At the revM11 level, monoclinic ordered InP0.4As0.4Sb0.2 (C2) shows a calculated direct gap Eg,dir of 4.483 eV. At the HSE06+D3 level, orthorhombic SO2 (Aea2) (external pressure of 6 GPa) shows a calculated direct gap Eg,dir of 4.731 eV and a directional harmonic mean hole mass ⟨1/mh*⟩⁻¹ of 1.359 m0. According to HSE06, triclinic CdMg2As2O8 (P-1) (same cell size and shape as Mg2CuAs2O8) has a calculated direct gap Eg,dir of 4.657 eV. According to CAM-B3LYP, monoclinic HfMg2O4 (C2/m) has a calculated direct gap Eg,dir of 8.728 eV and a median of the energy distribution of optical transitions of 15.23 eV. According to HSE06, Ca2TeSe2 (I4/mmm) has a calculated direct gap Eg,dir of 1.730 eV and a median of the energy distribution of optical transitions of 4.748 eV. According to HSE06+D3(BJ), CuS2TaO7 (Cmcm) has a calculated direct gap Eg,dir of 2.282 eV and a median of the energy distribution of optical transitions of 9.240 eV. According to HSE06+D3, CIF3 (Cmc21) (-1.5% biaxial strain in the (010) plane) has a calculated direct gap Eg,dir of 4.646 eV, an E_strain of 0.980 meV/atom and a mean in-plane stress σ∥ (positive = tensile) of -0.173 GPa. According to r²SCAN, Rb2InBr4Cl (I4mm) has a calculated direct gap Eg,dir of 3.119 eV. At the TASK level, triclinic C10H10AuN2Se8 (P-1) shows a calculated direct gap Eg,dir of 0.191 eV. According to r²SCAN, orthorhombic ordered K0.5Na0.5TaO3 (Amm2) (+4.5% isotropic strain within the (001) plane) has a calculated direct gap Eg,dir of 2.642 eV. At the HSE06 level, monoclinic ordered W0.5Mo0.5Se0.75Te1.25 (Cm) (external pressure of 8 GPa) shows a calculated direct gap Eg,dir of 1.328 eV. At the GW (G0W0 from PBE) level, CsAlAsH (P3m1) shows a calculated direct gap Eg,dir of 2.718 eV. According to HSE06, monoclinic ordered Cs0.5Rb0.5NaCdO2 (C2) (-2.4% isotropic strain within the (001) plane) has a calculated direct gap Eg,dir of 2.682 eV. At the HSE06+D3 level, monoclinic C3H9ClSi (P2_1/m) (external pressure of 4 GPa) shows a calculated direct gap Eg,dir of 7.683 eV and a directional harmonic mean hole mass ⟨1/mh*⟩⁻¹ of 1.419 m0. At the HSE06 level, orthorhombic Bi2Se3 (Pnma) (-1.5% biaxial strain in the (001) plane) shows a calculated direct gap Eg,dir of 1.566 eV. As measured, unstrained Bi2Se3 (R-3m) has a band gap of 0.3 eV (298 K). At the GGA-PBEsol level, tetragonal La2S2Te (I4/mmm) shows a calculated direct gap Eg,dir of 1.126 eV.